Within r²SCAN ΔSCF on r²SCAN+rVV10 geometries, a surface Co atom (bonded to 9 Co, and to Ru of the adsorbate; level with the adsorbate-free surface's top heavy atom; one of 3 alike) beside intact adsorbed RuCp2 on adsorbate-free Co(0001) (surface coverage 1.19 nm⁻²) (remark: its lab check passed, but had no case like this; partly dissociated, with a bond stretched by over 18%; at best metastable, as a reacted form is lower; about the mean of a spin-split line) is found to have a core-level Co 2p3/2 binding-energy shift (relative to the substrate's own line) of 0.02 eV, an initial-state part of the Co 2p3/2 shift (relative to the substrate's own line) of 0.06 eV and a final-state (screening) part of the Co 2p3/2 shift (relative to the substrate's own line) of -0.04 eV.